## wurtzite-stannite CdLi₂GeS₄(1 1 0) slab, 10.2 Å slab
r²SCAN results
ionization potential (IP): 6.10 eV